DFT results

DFT (r2SCAN) run on intermetallic SmCuAl (P-62m) finished: shear modulus of elasticity = 38.1 GPa, E-modulus = 98.9 GPa, Poisson ratio = 0.30, crystal density = 6.74 g/cm³, B = 81.5 GPa, A_U = 0.64
DFT (r2SCAN) run on scandium manganese iron boride (ScMnFeB2) (I-4m2) finished: shear modulus of elasticity = 114 GPa, E-modulus = 284 GPa, Poisson ratio = 0.25, crystal density = 5.54 g/cm³, B = 188 GPa, A_U = 2.3
DFT (r2SCAN) run on Cd5P3O12Cl (P6_3/m) finished: shear modulus of elasticity = 34.9 GPa, E-modulus = 93.8 GPa, Poisson ratio = 0.34, crystal density = 5.48 g/cm³, B = 95.6 GPa, A_U = 0.32
r2SCAN+rVV10 run on PrKGeSe4 (P2_1) finished: shear modulus of elasticity = 14.1 GPa, E-modulus = 35.4 GPa, Poisson ratio = 0.26, crystal density = 4.62 g/cm³, B = 23.5 GPa, A_U = 0.70
DFT (r2SCAN) run on potassium gallium chromium oxide (KGaCr2O8) (C2/m) finished: shear modulus of elasticity = 21.7 GPa, E-modulus = 53.7 GPa, Poisson ratio = 0.24, crystal density = 3.19 g/cm³, B = 26.8 GPa, A_U = 1.8
r2SCAN+rVV10 run on SnAgAsSe3 (P2_1/m) finished: shear modulus of elasticity = 18.2 GPa, E-modulus = 45.9 GPa, Poisson ratio = 0.26, crystal density = 6.19 g/cm³, B = 24.6 GPa, A_U = 3.1
r2SCAN+rVV10 run on Mg5TeSe4 (P3m1) finished: shear modulus of elasticity = 15.7 GPa, E-modulus = 42.4 GPa, Poisson ratio = 0.35, crystal density = 3.42 g/cm³, B = 47.5 GPa, A_U = 0.10
DFT (r2SCAN) run on intermetallic La2MgZn3 (P-3m1) finished: shear modulus of elasticity = 23.8 GPa, E-modulus = 61.6 GPa, Poisson ratio = 0.30, crystal density = 5.80 g/cm³, B = 49.9 GPa, A_U = 0.24